First-principles data

crystal  symmetry  method  remark  result
Fe4Nb18O51  No. 12  r2SCAN  -  volume 13.6 Å³/atom
NiAl3SiN5  No. 55  r2SCAN  the magnetic order is undecided  magnetic moment 0.10 μB/atom
Ni3VO5  No. 57  r²SCAN+U  -  theoretical least direct gap 1.10 eV
Ru2VO4F2  No. 136  r²SCAN+U  -  largest atomic moment 1.45 μB; magnetisation 0.12 T; size of the spin polarisation at Fermi level 2 %; lead of parallel spins over the best other order -65 meV per magnetic atom